Task: estimate the WC result for ordered Cs$_{0.25}$Rb$_{0.75}$Te [Pm] (remark: doubtful: it includes the strain energy of another functional's geometry).
Answer: mixing energy relative to CsTe and RbTe in the Pbam structure 3.738 meV/atom

Q: What does LAK give for CsRbTe2 [Pmc21] (remark: doubtful: it includes the strain energy of another functional's geometry)?
A: The mixing energy relative to CsTe and RbTe in the Pbam structure is 8.997 meV/atom.